Calculations on TaRhNi2 (P4/mmm) with PBEsol yield a bulk elastic modulus of 260 GPa. Calculations on Hf3Pt2CoAl3 (P-62m) with SevenNet-l3i5 (machine-learned potential) yield a bulk elastic modulus of 151 GPa. With r2SCAN, we obtain for Ag2SrO2 (P-3m1) a bulk elastic modulus of 95 GPa. With PBEsol, we obtain for MgTiNi4 (F-43m) a bulk elastic modulus of 174 GPa. Calculations on Ti2WMn3 (P4/mmm) with PBEsol yield a bulk elastic modulus of 231 GPa. Calculations on AgIrPt4Al8 (P2/m) with PBEsol yield a bulk elastic modulus of 165 GPa. With PET-MAD-S 1.6+D3(BJ) (machine-learned potential), we obtain for CdZn3Se3Te (Imm2) a bulk elastic modulus of 55 GPa. When ZrC (Fm-3m) is measured, the bulk modulus is 223 GPa (rock salt, single crystal, from measured single-crystal elastic constants). Calculations on rock-salt zirconium carbide (Fm-3m) with LDA yield a bulk elastic modulus of 247 GPa. With r2SCAN, we obtain for NbCo2Pt (P4/mmm) a bulk elastic modulus of 245 GPa. Calculations on Pb2Cd3SnS6 (P3m1) with PBEsol yield a bulk elastic modulus of 71 GPa. With PET-OMAD-S (machine-learned potential), we obtain for CsKMgPb (Ama2) a bulk elastic modulus of 11 GPa. Calculations on MgMnSn2O6 (R3) with SevenNet-l3i5 (machine-learned potential) yield a bulk elastic modulus of 139 GPa. Calculations on Zr3VC3N (R3m) with PET-MAD-S 1.6 (machine-learned potential) yield a bulk elastic modulus of 223 GPa. With WC, we obtain for cubic perovskite BaNbO3 (Pm-3m) a bulk elastic modulus of 189 GPa. With PET-OMat-S (machine-learned potential), we obtain for Fe3CuO (Pm-3m) a bulk elastic modulus of 85 GPa. With HSE06, we obtain for Na3ClBr2 (P-3m1) a bulk elastic modulus of 22 GPa. Calculations on NbSTe (F-43m) with SevenNet-0 (machine-learned potential) (remark: doubtful: the cell is unstable against strain in DFT) yield a bulk elastic modulus of 36 GPa. Calculations on BaSnCl4 (P4/mmm) with PET-MAD-S 1.6 (machine-learned potential) yield a bulk elastic modulus of 38 GPa. With EAM (force field), we obtain for TaPt2Ni (I4/mmm) (remark: doubtful: it relaxed to a cell whose proportions differ from the given one's by over 8%) a bulk elastic modulus of 213 GPa. With GFN1-xTB (tight binding), we obtain for Ga3PAs2 (I-4m2) (on the lattice of In3PAs2) a bulk elastic modulus of 27 GPa. With MACE-MPA-0 (machine-learned potential), we obtain for Au8Zn2Ga (C2/m) a bulk elastic modulus of 104 GPa. Calculations on BiNi2GaO6 (R3) with r2SCAN yield a bulk elastic modulus of 168 GPa. Calculations on Ni3Al3Si (R-3m) with HSE06 yield a bulk elastic modulus of 159 GPa. Calculations on CsAlTe2 (C2/c) with SevenNet-l3i5 (machine-learned potential) yield a bulk elastic modulus of 8 GPa. Calculations on Cu2ZnGeTe4 (Aem2) with MACE-MPA-0 (machine-learned potential) yield a bulk elastic modulus of 44 GPa. With PET-OMat-S (machine-learned potential), we obtain for Ga9SnBi2 (P4/mmm) (remark: doubtful: it relaxed to a cell whose proportions differ from the given one's by over 8%) a bulk elastic modulus of 42 GPa. Calculations on Ca2Ag2PbSn3 (Cm) (at 0.5 GPa) with r2SCAN yield a bulk elastic modulus of 50 GPa. Calculations on Hf3Fe4Ga (R-3m) with MACE-MPA-0 (machine-learned potential) yield a bulk elastic modulus of 155 GPa. Calculations on MgZnSeTe (Pmm2) with SevenNet-l3i5 (machine-learned potential) yield a bulk elastic modulus of 44 GPa. With rev-vdW-DF2, we obtain for hafnium diselenide (Pnma) a bulk elastic modulus of 93 GPa. Calculations on Ca2MgSbBi (Cmc2_1) with MACE-MPA-0 (machine-learned potential) yield a bulk elastic modulus of 35 GPa. Calculations on In3Ga4AlN8 (Pm) with PET-OMAD-S (machine-learned potential) yield a bulk elastic modulus of 159 GPa.